Within DFT (r2SCAN), substitutional Sb on the Hg site in Ag2HgS4Si (Pmn2_1, no. 31) (substituted fraction x = 1/4) is found to have a net magnetic moment of the simulation cell (spin only) of 1 μ_B and a maximum spin magnetic moment on a single atom of 0.297 μ_B.

The neutral Al vacancy (site 3 of 4) in Al2As2InP (P3m1, no. 156) (48-atom simulation cell) was studied in TASK (remark: doubtful: the moment doesn't fit the electron count, so bands are partly filled on this k-mesh), where its net magnetic moment of the simulation cell (spin only) equals 2.111 μ_B and its maximum spin magnetic moment on a single atom equals 0.263 μ_B.

Within DFT-PBEsol, the neutral Ga vacancy (site 2 of 2) in bixbyite gallia (40-atom simulation cell) is found to have a net magnetic moment of the simulation cell (spin only) of 3 μ_B and a maximum spin magnetic moment on a single atom of 0.246 μ_B.

Substitutional Hg on the B site in copper(I) tetracyanoborate (P-43m, no. 215) (substituted fraction x = 1/4) was studied in DFT-PBEsol, where its net magnetic moment of the simulation cell (spin only) equals 1 μ_B and its maximum spin magnetic moment on a single atom equals 0.186 μ_B.

Substitutional P on the S site in AgSSeY (R-3m, no. 166) (substituted fraction x = 1/8) was studied in r2SCAN+D3(BJ)-ATM, where its net magnetic moment of the simulation cell (spin only) equals 1 μ_B and its maximum spin magnetic moment on a single atom equals 0.404 μ_B.

N substituting for O (site 1 of 3) in ScAg3As2O8 (C2/m) (1 in 16) was studied in DFT (r2SCAN), where its net magnetic moment of the simulation cell (spin only) equals 1 μ_B and its maximum spin magnetic moment on a single atom equals 0.633 μ_B.

Within r2SCAN+D3(BJ)-ATM, the neutral P vacancy (site 3 of 4) in Al2InP3 (R3, no. 146) (48-atom simulation cell) is found to have a net magnetic moment of the simulation cell (spin only) of 1 μ_B and a maximum spin magnetic moment on a single atom of 0.080 μ_B.

Within rVV10, substitutional Ge on the S site (site 3 of 3) in hafnium trisulphide (P2_1/m, no. 11) (substituted fraction x = 1/24) (remark: doubtful: the moment doesn't fit the electron count, so bands are partly filled on this k-mesh) is found to have a net magnetic moment of the simulation cell (spin only) of 1.556 μ_B and a maximum spin magnetic moment on a single atom of 0.407 μ_B.

Within DFT (LDA), a neutral S antisite on the Pb site (next to 5 S and 1 Se) in ordered PbS0.75Se0.25 (Fmm2, no. 42) (32-atom simulation cell) (remark: doubtful: the moment doesn't fit the electron count, so bands are partly filled on this k-mesh) is found to have a net magnetic moment of the simulation cell (spin only) of 1.655 μ_B and a maximum spin magnetic moment on a single atom of 0.713 μ_B.

Within TM, substitutional P on the O site (site 2 of 4) in CaGe2O7Ti (C2, no. 5) (substituted fraction x = 1/21) is found to have a net magnetic moment of the simulation cell (spin only) of 1.001 μ_B and a maximum spin magnetic moment on a single atom of 0.318 μ_B.

Substitutional In on the Sn site (site 2 of 2) in Hf3S5Se5Sn2 (P3m1, no. 156) (substituted fraction x = 1/6) was studied in rVV10 (remark: doubtful), where its net magnetic moment of the simulation cell (spin only) equals 0.120 μ_B and its maximum spin magnetic moment on a single atom equals 0.027 μ_B.

The neutral C vacancy in CI2Y2 (R-3m, no. 166) (35-atom simulation cell) was studied in r2SCAN+D3(BJ) (remark: doubtful), where its net magnetic moment of the simulation cell (spin only) equals 0.253 μ_B and its maximum spin magnetic moment on a single atom equals 0.010 μ_B.

Within DFT (r2SCAN), a neutral Cl vacancy (next to 3 Mn) in MgMn2Cl6 (C2/m) (36-atom cell) (remark: not the ground state) is found to have a net magnetic moment of the simulation cell (spin only) of 39 μ_B and a maximum spin magnetic moment on a single atom of 4.571 μ_B.

Within DFT-PBEsol, Br substituting for Se in Cd2SnSe4 (I-42m) (1 in 20) is found to have a net magnetic moment of the simulation cell (spin only) of 0.926 μ_B and a maximum spin magnetic moment on a single atom of 0.166 μ_B.

Within r2SCAN+rVV10, substitutional Zn on the Mn site (site 2 of 2) in Mn3O4Rb2 (P-1, no. 2) (substituted fraction x = 1/12) (remark: not the ground state) is found to have a net magnetic moment of the simulation cell (spin only) of 55 μ_B and a maximum spin magnetic moment on a single atom of 4.165 μ_B.

Substitutional Pb on the Li site (site 1 of 3) in Li5O6Re (C2/m, no. 12) (substituted fraction x = 1/20) was studied in AM05, where its net magnetic moment of the simulation cell (spin only) equals 0.998 μ_B and its maximum spin magnetic moment on a single atom equals 0.268 μ_B.

Substitutional Mn on the Fe site in FeH2O5P (C2/c, no. 15) (substituted fraction x = 1/4) was studied in PBEsol+U (remark: not the ground state), where its net magnetic moment of the simulation cell (spin only) equals 19 μ_B and its maximum spin magnetic moment on a single atom equals 4.351 μ_B.

Substitutional Mn on the vanadium site in N4NbTa2V (P-6m2, no. 187) (substituted fraction x = 1/4) was studied in DFT (r2SCAN) (remark: doubtful: the moment doesn't fit the electron count, so bands are partly filled on this k-mesh), where its net magnetic moment of the simulation cell (spin only) equals 1.265 μ_B and its maximum spin magnetic moment on a single atom equals 3.603 μ_B.

Within DFT (r2SCAN), the neutral Ag vacancy in AgAl4CoNi2 (P4/mmm, no. 123) (32-atom simulation cell) (remark: doubtful) is found to have a net magnetic moment of the simulation cell (spin only) of 5.417 μ_B.

Within TM, substitutional Te on the Cl site (18-fold site) in Ba7Cl2F12 (P-6, no. 174) (substituted fraction x = 1/4) is found to have a net magnetic moment of the simulation cell (spin only) of 1 μ_B and a maximum spin magnetic moment on a single atom of 0.443 μ_B.

The neutral Ge vacancy (site 2 of 2) in Ge2O8TaY (I-4, no. 82) (24-atom simulation cell) was studied in mBEEF, where its net magnetic moment of the simulation cell (spin only) equals 4 μ_B and its maximum spin magnetic moment on a single atom equals 0.712 μ_B.

Substitutional Fe on the In site (site 2 of 3) in AsIn3P2 (P-4m2, no. 115) (substituted fraction x = 1/24) was studied in DFT-PBEsol (remark: doubtful: the moment doesn't fit the electron count, so bands are partly filled on this k-mesh), where its net magnetic moment of the simulation cell (spin only) equals 3.66 μ_B and its maximum spin magnetic moment on a single atom equals 2.744 μ_B.

Within r2SCAN+rVV10, a neutral native La interstitial in AlCrLa3S7 (P6_3, no. 173) (24-atom simulation cell) is found to have a net magnetic moment of the simulation cell (spin only) of 9 μ_B and a maximum spin magnetic moment on a single atom of 3.742 μ_B.

The neutral Fe vacancy in BaF8Fe2 (C2, no. 5) (33-atom simulation cell) was studied in DFT-PBEsol, where its net magnetic moment of the simulation cell (spin only) equals 2 μ_B and its maximum spin magnetic moment on a single atom equals 3.845 μ_B.